* clean (100) surface of TiN, Mo(CO)6 adsorbed on a full inhibitor layer of trichloro(propyl)silane (bound by Si(nPr)Cl3 → SiC3H7Cl2* + Cl*; 1.7 per nm²), less one molecule per cell,, 1.78 nm² supercell: r2SCAN+rVV10 (remark: not checked against measurements; its electronic state is in doubt) molecular adsorption energy, E(surface + molecule) − E(surface) − E(molecule) -1.31 eV
* bare Cu(111), tricarbonyl(trimethylenemethane)ruthenium adsorbed on a full inhibitor layer of 1,2,4-triazole (bound by triazole → C2H2N3* + ½ H2; 5.4 per nm²), less one molecule per cell,, 1.48 nm² cell: optB88-vdW//r2SCAN+rVV10 (remark: not checked against measurements; the inhibitors move aside, over an unknown barrier) molecular adsorption energy, E(surface + molecule) − E(surface) − E(molecule) -0.72 eV
* clean Ru(0001) surface, tricarbonyl(trimethylenemethane)ruthenium adsorbed on a full inhibitor layer of phenylphosphonic acid (bound by PhPO3H2 → PC6H6O3* + ½ H2; 1.9 per nm²), less one molecule per cell,, 1.57 nm² supercell: r2SCAN+rVV10 (remark: not checked against measurements) molecular adsorption energy, E(surface + molecule) − E(surface) − E(molecule) -3.95 eV
* clean W(110) surface, MoCl5 adsorbed on a full inhibitor layer of benzenethiol (bound by PhSH → C6H5S* + ½ H2; 2.0 per nm²), 1.48 nm² supercell: rev-vdW-DF2//r2SCAN+rVV10 (remark: not checked against measurements; the inhibitors move aside, over an unknown barrier) molecular adsorption energy, E(surface + molecule) − E(surface) − E(molecule) -3.79 eV
* amorphous HfO2 with a surface F density of 6.7 nm⁻², MoO2Cl2 adsorbed on a full inhibitor layer of butanethiol (bound by BuSH + F* → C4H9S* + HF; 4.2 per nm²), less one molecule per cell,, 1.19 nm² supercell: r2SCAN+rVV10 (remark: not checked against measurements; one patch of a glass that a learned potential made; the slab has a lower form) molecular adsorption energy, E(surface + molecule) − E(surface) − E(molecule) -1.13 eV
* α-cristobalite SiO2(101) surface with 4.9 Si-H groups per nm², methoxo(methyl)bis(methylcyclopentadienyl)hafnium adsorbed, 1.63 nm² supercell: rev-vdW-DF2//r2SCAN+rVV10 (remark: not checked against measurements) molecular adsorption energy, E(surface + molecule) − E(surface) − E(molecule) -0.56 eV